Calculated properties

| compound | space group | case | theory | remark | result |
|---|---|---|---|---|---|
| ordered CdS0.875Se0.125 | P3m1 | - | PBEsol+D3(BJ) | - | calculated widest gap near the Fermi level 0.836 eV; calculated gap between filled and empty levels 0.836 eV |
| Ir2Si | Pnma | - | SevenNet-l3i5 (machine-learned potential) | - | formation energy -0.47 eV/atom |
| Sr2CN2F2 | P-3m1 | (11-20) surface, 8.0 Å film | DFT-LDA | doubtful: it includes the strain energy of another functional's geometry | surface energy 0.63 J/m2 |
| UMn4P2 | P42/mnm | - | MACE-MPA-0 (machine-learned potential) | without LO-TO splitting | highest zone-center phonon 367 cm-1 |
| In3Ga2As2Sb3 | R3m | (11-20) face, 8.8 Å thick film | HSE06 hybrid DFT | - | calculated band gap 1.34 eV |
| Y2MnZrS6 | R3 | neutral S self-interstitial, 30-atom supercell, referenced to the pure elements | r2SCAN meta-GGA | - | formation energy 0.69 eV |
| YSc2In2N5 | I4/mmm | (110) face, 7.0 Å thick film | vdW-DF3-opt2 | - | electron affinity 3.81 eV |
| SrPd2InSi | P4/nmm | (100) face, 8.7 Å thick film | optB88-vdW | - | surface energy 0.98 J/m2 |
| Sc6Al2CN | Fm-3m | neutral vacancy on the Al sublattice, 40 atoms/cell | HSE06 hybrid DFT | - | density of states within about 0.4 eV of the Fermi level 0.474 states/eV per atom |
| LaAg2Zn2 | I4/mmm | (100) face, 4.3 Å thick film | HSE06 hybrid DFT | doubtful: it includes the strain energy of another functional's geometry | surface energy 0.89 J/m2 |
| InAl2As3 | Cc | - | PET-OMat-S (machine-learned potential) | - | bulk modulus 61 GPa |
| BaPtAl6 | P4/mmm | neutral Pt-on-Al antisite (5-fold site), 32-atom supercell, referenced to the pure elements | GGA-PBEsol | - | formation energy -1.84 eV |
| RbRuCl6 | R-3m | O substituting for Cl, 1 in 24 | GGA-PBEsol | - | substitution energy 0.37 eV |
| Ca3MgS4 | Cmmm | - | MACE-MPA-0 (machine-learned potential) | - | bulk modulus 60 GPa |
| Ac2S2Te | P-3m1 | - | r²SCAN+SOC | - | volume 33.5 Å³/atom |
| HfFe4Ge6 | I-42m | - | GGA-PBEsol | - | elastic constant C33 296.6 GPa; elastic constant C44 101.8 GPa; Poisson's ratio (Hill average) 0.251; longitudinal speed of sound in a polycrystal 5.869 km/s; transverse speed of sound in a polycrystal 3.383 km/s; elastic Debye temperature 460.0 K |